Task: estimate the r²SCAN result for ZnSO4·H2O (No. 15) (at 300 kelvin).
Answer: phonon thermal conductivity along the a axis 3.7 W/mK, lattice thermal conductivity along [010] 3.0 W/mK and κL along c 2.9 W/mK

Task: estimate the r²SCAN result for Ti2IrPd (No. 123).
Answer: EFG tensor eigenvalue Vzz for Ir 4.68 ×10²¹ V/m² and ηQ(Ir) 0.00

Task: estimate the r2SCAN+rVV10 result for GeAsSe (No. 52).
Answer: r.m.s. amplitude of vibration of selenium parallel to the a axis at 298 K 0.135 Å, r.m.s. amplitude of vibration of selenium parallel to the b axis at 298 K 0.132 Å and rms displacement of Se along c at 298 K 0.126 Å

Q: What does r2SCAN+rVV10 with HSE06 band edges give for a vertical BiTeCl/In2Se3-oct heterostructure of monolayers?
A: The conduction-band edge of BiTeCl above that of In2Se3-oct is -0.456 eV.

Task: estimate the r2SCAN with spin–orbit coupling result for Ti3Co2Zn (No. 123).
Answer: MAE/V -0.069 MJ/m³ and magnetocrystalline anisotropy (MCA) -0.018 meV per magnetic atom

Task: estimate the r2SCAN with spin–orbit coupling result for Ag4Bi2O5 (No. 52).
Answer: intrinsic electrical conductivity divided by the relaxation time at 900 K 6.4e-05 ×10¹⁸ per Ω m s

Q: What does r2SCAN with spin–orbit coupling give for BaBi2Se4 (No. 63) (remark: The undoped crystal's own electrons and holes change the coefficient by 10 μV/K or more up to 10¹⁹ per cm³ at 600 K and up to 10²⁰ at 900 K, and the second set's often at heavier doping and lower temperature too. Those values, of which some even have their sign reversed, hang on the gap, and on giving electrons and holes the same relaxation time. r2SCAN usually makes a gap too narrow. HSE06 gives these bands a gap of 0.38 eV)?
A: The Seebeck coefficient Sc of the undoped material at 300 K is -90 μV K⁻¹, the Seebeck coefficient Sc of the undoped material at 600 K is -15 μV K⁻¹ and the Seebeck coefficient Sc of the undoped material at 900 K is 7 μV K⁻¹.

Task: estimate the r2SCAN with spin–orbit coupling result for FeIr5 (No. 123).
Answer: Fe orbital magnetic moment (spin quantization axis along [110]) 0.095 Bohr magnetons

Q: What does r2SCAN+U give for the random-alloy phase of Mg0.375Ni0.625TiO3 (No. 148)?
A: The net spin magnetization is 0.00 μB/atom.

Q: What does r2SCAN with HSE06 band edges give for Mn on Zn's site in spinel ZnIn2O4 (Fd-3m) (in the growth that favours it most) (remark: further charges may be stable; Its formation energy is below zero at every Fermi level, so either the crystal takes up this defect in bulk, or a competing phase that would limit it isn't listed)?
A: The ΔEf(q = 0) with the Fermi energy at the VBM is -0.14 eV.

Q: What does r2SCAN+rVV10 give for 197Au Mössbauer spectroscopy of K4AuBr2Cl (No. 10)?
A: The QS(Au) is 0.17 mm/s, the EFG tensor eigenvalue Vzz for Au is 1.61 ×10²¹ V/m² and the ηQ(Au) is 0.25.

Q: What does r²SCAN give for Li2Hg(HF2)F4 (C2/m)?
A: The ηQ(Li) is 0.46, the EFG tensor eigenvalue Vzz for Hg is 13.4 ×10²¹ V/m² and the ηQ(Hg) is 0.03.

Task: estimate the r2SCAN+rVV10 with HSE06 band edges result for tetragonal Pb2ZrTiO6(100) [perovskite (110)] deposited on orthorhombic Ag2SO4(011) (remark: this method missed its lab check).
Answer: conduction-band edge of Pb2ZrTiO6 above that of Ag2SO4 0.95 eV

Q: What does r2SCAN+rVV10 with HSE06 band edges give for a vertical GaS/BiBrTe heterostructure of monolayers (remark: this method failed a lab check: barrier for holes)?
A: The valence-band edge of BiBrTe above that of GaS is 0.975 eV.

Q: What does r²SCAN give for O-form P2O5 (at 300 kelvin)?
A: The phonon thermal conductivity in the a direction inside one 100 nm grain is 5.7 W/mK, the b-axis κph within one 100 nm crystallite is 3.7 W/mK and the lattice thermal conductivity along the c axis within a single 100 nm grain is 2.6 W/mK.

Q: What does r2SCAN+rVV10 give for a film of Zn(0001) on FeB-structured HfSi(111)?
A: The work of adhesion Wad (at most 2γ_metal) is 1.02 J/m^2.

Task: estimate the r²SCAN result for Al2S3 (No. 9).
Answer: Al root mean square displacement (1D RMSD) at 298 K 0.096 Å and S root mean square displacement (1D RMSD) at 298 K 0.103 Å

Task: estimate the r²SCAN result for jamesonite Pb4FeSb6S14.
Answer: average QTAIM charge of Pb 1.13 e, average QTAIM charge of Fe 1.13 e, average QTAIM charge of Sb 1.23 e and average QTAIM charge of S -0.93 e

Task: estimate the r2SCAN+rVV10 and r2SCAN result for ordered Ga0.5Al0.5PS4 (No. 16).
Answer: hole polaron effective mass 2.6 m_e

Q: What does r2SCAN+rVV10 give for BaNpSe3 (No. 62)?
A: The avg. Bader vol. (Ba) is 27.0 Å3, the avg. Bader vol. (Np) is 20.4 Å3 and the avg. Bader vol. (Se) is 33.7 Å3.

Task: estimate the r²SCAN result for Hf3Ni2AuZn3 (No. 189).
Answer: EFG tensor eigenvalue Vzz for Hf 9.50 ×10²¹ V/m², ηQ(Hf) 0.04, size of the Hf NMR quadrupolar coupling CQ 774 MHz and position of the highest-frequency peak in the hafnium NQR spectrum 166 MHz

Q: What does r²SCAN give for 193Ir Mössbauer spectroscopy of Rh2IrGa3 (No. 123)?
A: The QS(Ir) is -0.15 mm/s, the EFG tensor eigenvalue Vzz for Ir is -0.99 ×10²¹ V/m² and the ηQ(Ir) is 0.00.

Task: estimate the r²SCAN result for the 193Ir Mössbauer spectrum of Co2Ni6Ir (C2/m).
Answer: QS(Ir) 0.71 mm/s, EFG tensor eigenvalue Vzz for Ir 4.31 ×10²¹ V/m² and ηQ(Ir) 0.69

Q: What does r2SCAN+rVV10 give for Ba2AgP3 (No. 69)?
A: The heat of formation is -0.81 eV atom⁻¹.

Q: What does r²SCAN give for 193Ir Mössbauer spectroscopy of Hf3IrCu2Al3 (No. 189)?
A: The QS(Ir) is -2.18 mm/s, the EFG tensor eigenvalue Vzz for Ir is -14.1 ×10²¹ V/m² and the ηQ(Ir) is 0.00.

Q: What does r²SCAN give for AuSn (Pnma)?
A: The EFG tensor eigenvalue Vzz for Au is 9.51 ×10²¹ V/m², the ηQ(Au) is 0.37, the size of the Au NMR quadrupolar coupling CQ is 126 MHz and the position of the highest-frequency peak in the gold NQR spectrum is 64.3 MHz.

Task: estimate the r²SCAN result for CaNiN (No. 123).
Answer: Pugh ratio (K/G) 1.79, vl 6.72 km/s, vt 3.80 km/s, mean sound speed 4.23 km/s, ΘD 512 K and κ_min 1.3 W/mK

Q: What does r2SCAN+rVV10 give for cubic Cu3NbS4(100) on cubic SrTiO3(100)?
A: The separation work is 0.72 J/m^2 and the interface dipole is 1.95 eV.

Q: What does r2SCAN with HSE06 band edges give for the point defect Nb(Ti) in ordered PbZr0.8Ti0.2O3 (No. 8) (optimal growth conditions for forming the defect) (remark: further charges may be stable)?
A: The formation energy with the Fermi level at midgap is -0.37 eV.

Task: estimate the r2SCAN with HSE06 band edges result for the point defect W(La) in RbLaW2O8 (No. 12) (optimal growth conditions for forming the defect).
Answer: ΔEf(q = +3) with the Fermi energy at the VBM -6.36 eV, ΔEf(q = +2) with the Fermi energy at the VBM -3.30 eV, ΔEf(q = +1) with the Fermi energy at the VBM 0.19 eV, ΔEf(q = 0) with the Fermi energy at the VBM 4.13 eV, ΔEf(q = -1) with the Fermi energy at the VBM 8.74 eV and ΔEf(q = -2) with the Fermi energy at the VBM 12.69 eV

Q: What does r²SCAN give for Zr3AuS (Cmcm)?
A: The position of the lowest plasmon resonance is 15.21 eV.

Task: estimate the r2SCAN with HSE06 band edges result for the point defect V(Nb) in triclinic BiNbO4 (atomic position 2i: 0.26, 0.67, 0.18) (remark: further charges may be stable).
Answer: classical barrier for electron capture by multiphonon emission at a center of charge -1 0.17 eV and emission peak energy for radiative electron capture in charge state -1 0.93 eV